Calculated properties

DFT (LDA) run on cubic NaAg3TiS4 in P-43m, no. 215 finished: hole effective mass (harmonic mean over directions) = 0.685 m₀
EAM (force field) run on orthorhombic AgZrTa in Cmme, no. 67 (remark: doubtful: it relaxed to a cell whose proportions differ from the given one's by over 8%; without LO-TO splitting) finished: ω_max(Γ) = 190 cm-1
DFT-PBEsol run on AlB2-type CrB2 in P6/mmm, no. 191 finished: lowest q = 0 optical phonon frequency ν_opt (minus sign if imaginary) = 423.9 cm-1
DFT-r2SCAN run on rhombohedral MgInGaO4 in R3m, no. 160, -3% biaxial strain in the (0001) plane finished: volume = 11 Å³ per atom